DFT (PBE) run on SnSSe, neutral Sn vacancy (next to 4 S and 2 Se) in a sheet, 27-atom cell (remark: doubtful) finished: electron affinity = 4.85 eV
DFT (PBE) run on SiSn [P63mc], (10-10) surface, 11.0 Å film, hydrogen-capped finished: electron affinity = 3.63 eV
HSE06 hybrid DFT run on Hf1 O8 Sn1 Zr2, 2D slab finished: electron affinity = 4.69 eV
PBEsol+D3(BJ) run on Be1 S1 Se2 Zn2(11-20) [No. 156], 9.5 Å film finished: electron affinity = 3.46 eV
PBE0@PBE run on In1 P1, (110) thin film, about 8 Å thick, with N for the outermost P finished: electron affinity = 4.81 eV
SCAN run on Ga2 In1 Sb3(100) [No. 119], 8.9 Å film finished: electron affinity = 4.07 eV
DFT-LDA run on MgGeAs2 [I-42d], (110) surface, 4.2 Å film finished: electron affinity = 4.40 eV
DFT-LDA run on ordered Sn0.5Ge0.5Se(110) [No. 36], 8.3 Å film finished: electron affinity = 3.92 eV
PBE+D3 run on La1 Na1 O1 Se1(11-20) [No. 160], 8.0 Å film finished: electron affinity = 1.78 eV
RPBE+D3 run on ordered AgBr0.5I0.5(11-20) [No. 160], 6.7 Å film finished: electron affinity = 3.57 eV
DFT (PBE) run on ordered LiTa0.5Nb0.5O3(11-20) [No. 148], 10.4 Å film finished: electron affinity = 3.59 eV
HSE06@PBE run on low quartz (SiO2), (0001) surface, 5.5 Å film finished: electron affinity = 4.37 eV [measured: SiO2 (amorphous): electron affinity = 0.9 eV (298 K)]